formula & symmetry & method & electron polaron coupling constant α & binding energy of the electron polaron [meV] & electron effective mass including polaronic renormalisation [m_0] & Frohlich coupling strength for holes & h⁺ polaron binding energy [meV] & hole polaron effective mass [m_0] \\
\hline
Ba$_{2}$Ca$_{2}$P$_{2}$O & I4/mmm, No. 139 & r2SCAN+rVV10 and r2SCAN & 1.03 & 37 & 0.32 & 1.25 & 45 & 0.49 \\